According to DD-r2SCANH, fergusonite LuNbO4 (space group #15) (+2.4% strain along the [100] axis, no transverse cell relaxation) has a calculated direct gap Eg,dir of 6.138 eV.
At the HISS level, LiKSSe4 (space group #82) shows a calculated direct gap Eg,dir of 2.241 eV.
At the DFT (r2SCAN) level, ScPS2Se2 (space group #5) shows a calculated direct gap Eg,dir of 1.272 eV.
According to B1WC, InGa3P3As (space group #38) (uniaxially strained by +0.5% along [001]) has a calculated direct gap Eg,dir of 1.760 eV.
At the revPBE0 level, MgZnCuInS4 (space group #82) shows a calculated direct gap Eg,dir of 2.996 eV.
According to DFT (r2SCAN), K2SeCl4 (space group I4/mmm) (on the lattice of K2TeCl4) has a calculated direct gap Eg,dir of 2.515 eV.
According to hybrid DFT (HSE06), Sc2S3 (space group C2/m) has a calculated direct gap Eg,dir of 2.289 eV. When Sc2S3 (Fddd) is measured, the band gap is 2.8 eV.
At the evGW0@PBEsol level, NaK3TiS4 (space group #215) shows a calculated direct gap Eg,dir of 3.829 eV.
According to optB88-vdW, SrSc2HfO6 (space group #164) has a calculated direct gap Eg,dir of 3.277 eV.
At the mBJ level, RbK3Zn2As2H2 (space group #6) (uniaxially strained by -2.4% along [001]) shows a calculated direct gap Eg,dir of 2.951 eV.
At the hybrid DFT (HSE06) level, In4As2PSb (space group #82) (biaxially strained by +2% in the (001) plane) shows a calculated direct gap Eg,dir of 0.272 eV, a ΔE vs. the undeformed cell of 5.592 meV/atom and a mean biaxial stress (tension positive) of 1.641 GPa.
According to DFT (r2SCAN), NaGeO6I (space group #149) has a calculated direct gap Eg,dir of 3.573 eV.
According to HLE17, akimotoite (MgSiO3) (space group #148) has a calculated direct gap Eg,dir of 7.088 eV. In experiments on MgSiO3 (enstatite, Pbca), the band gap is 8.8 eV (300 K, normal-incidence specular reflectance).
According to r2SCANh+SOC, In2Al3Sb5 (space group R3m) has a calculated direct gap Eg,dir of 1.205 eV.
At the sX-LDA level, CsRb2InBr3Cl (space group #6) shows a calculated direct gap Eg,dir of 3.725 eV.
At the DFT (r2SCAN) level, GaAl3As2Sb2 (space group #156) (+1.12% [0001]/[11-20] shear strain) (remark: doubtful: the gap is so narrow that the bands may be crossed or inverted) shows a calculated direct gap Eg,dir of 0.098 eV.